Simulation summary

| Compound | Symmetry | System | Method | Remark | Surface formation energy [J/m²] |
|---|---|---|---|---|---|
| PbGa2O4 | Ama2 | (010) surface | r²SCAN | - | 0.92 |
| RuSi₂ | No. 64 | (211) facet | r²SCAN | - | 1.90 |
| Ca₂MgNi₁₆ | No. 160 | (022̄1) facet | r²SCAN | - | 1.89 |
| FeSi-type RuSi | P213 | (221) surface | r²SCAN | may be polar | 2.49 |
| FeNi4Zn3 | P4/mmm | (001) surface | r²SCAN | - | 1.85 |
| NaBiF₄ | No. 123 | (101) facet | r²SCAN | - | 0.35 |
| ZrNiGa | P-62m | (11-21) surface, no spin | r²SCAN | - | 1.88 |
| Zn₂AsI | No. 122 | (101) facet | r2SCAN+rVV10 | - | 0.42 |
| LiNi₄Zn₈ | No. 139 | (100) facet, nonmagnetic calculation | r²SCAN | - | 1.33 |
| Y4GaN3 | P63/mmc | (21-30) surface | r²SCAN | - | 1.46 |
| Cu₃SiTe₄ | No. 121 | (110) facet | r2SCAN+rVV10 | - | 0.60 |
| spinel ZnGa2O4 | Fd-3m | (110) surface | r²SCAN | - | 1.65 |
| HfTiN₂ | No. 123 | (110) facet | r²SCAN | - | 1.56 |
| TcFeAl | I4mm | (001) surface | r²SCAN | - | 2.08 |
| Ca₃Hg₂ | No. 127 | (201) facet | r²SCAN | - | 0.64 |
| Ni3FeS4 | P-43m | (211) surface | r²SCAN | - | 0.72 |
| RaGeS₃ | No. 14 | (100) facet | r2SCAN+rVV10 | - | 0.36 |
| La₄Ga₃Ge | No. 25 | (001) facet | r²SCAN | - | 0.58 |
| TiMo7 | P4/mmm | (211) surface | r²SCAN | - | 3.33 |
| chalcopyrite BeSnAs₂ | - | (110) facet | r2SCAN+rVV10 | - | 0.97 |
| ZrCuSiP | No. 129 | (110) facet | r²SCAN | - | 1.70 |
| Fe₂Co₃ | No. 139 | (103) facet | r²SCAN | - | 2.92 |
| Mg₂ZnSe₂S | No. 36 | (110) facet | r²SCAN | - | 0.48 |
| Cu₂Al₃ | No. 164 | (011̄1) facet | r²SCAN | - | 1.17 |
| In5P3S3 | Cm | (22-1) surface | r2SCAN+rVV10 | - | 0.78 |
| Y₂Ga₇ | No. 164 | (101̄0) facet | r²SCAN | - | 0.77 |
| SrMg₅Sn₂ | No. 71 | (010) facet | r²SCAN | - | 0.58 |
| MgZn4Se5 | P3m1 | (11-20) surface | r²SCAN | - | 0.38 |
| MnCoGa | No. 107 | (103) facet | r²SCAN | - | 1.76 |
| W2N3 | Cm | (11-2) surface | r²SCAN | - | 2.31 |
| SrMg5Si2 | Immm | (103) surface | r²SCAN | - | 0.73 |
| Hf3Ta2Ge3 | P63/mcm | (21-30) surface | r2SCAN+rVV10 | - | 2.57 |